DFT-r2SCAN gives ζ-Ta₄C₃ (R-3m) a shear modulus of 189 GPa and a Young's modulus of 470 GPa.
r2SCAN+U gives monoclinic Sr₂GaO₅B (C2) a density ρ of 5.21 g/cm^3.
DFT-PBE gives Ca2ReN3 (Cmc21) a magnetization M of 0.00 μ_B/atom.
r2SCAN+rVV10 predicts that tetragonal ZrThSb (P4/nmm) has a calculated bandgap of 0.00 eV.